Simulation summary

PBEsol, with HSE06's band energies run on SrCaO2 (P4/mmm) finished: weighted electron mobility, the mobility times the density-of-states mass to the power 3/2 = 51 cm²/(V s), electron mobility along c, where the crystal is tetragonal, trigonal or hexagonal = 40 cm²/(V s)
PBEsol, with HSE06's band energies run on LiHoS2 (P-421m) finished: weighted electron mobility, the mobility times the density-of-states mass to the power 3/2 = 20 cm²/(V s), electron mobility along c = 71 cm²/(V s)
PBEsol, with HSE06's band energies run on TbBiO3 (#161) finished: weighted electron mobility, the mobility times the density-of-states mass to the power 3/2 = 42 cm²/(V s), electron mobility along c = 25 cm²/(V s)
PBEsol, with HSE06's band energies run on In2S3 (R-3c) finished: weighted electron mobility, the mobility times the density-of-states mass to the power 3/2 = 34 cm²/(V s), electron mobility along c = 890 cm²/(V s)